{"formula": "TaRuP", "sg": "No. 216", "xc": "PBEsol on HSE06 bands+SOC", "electron mobility at 300 K (mean over directions) [cm²/(V s)]": 590.8, "hole mobility at 300 K (mean over directions) [cm²/(V s)]": 157.1}
{"formula": "ordered MgS0.5Te0.5", "sg": "No. 156", "xc": "PBEsol on HSE06 bands+SOC", "electron mobility at 300 K (mean over directions) [cm²/(V s)]": 210.3, "electron mobility at 300 K (in the basal plane) [cm²/(V s)]": 205.7, "electron mobility at 300 K (along c) [cm²/(V s)]": 219.6, "electron mobility at 300 K (in the strained plane, on average) [cm²/(V s)]": 205.7, "electron mobility at 300 K (normal to the strained plane) [cm²/(V s)]": 219.6, "hole mobility at 300 K (mean over directions) [cm²/(V s)]": 34.38}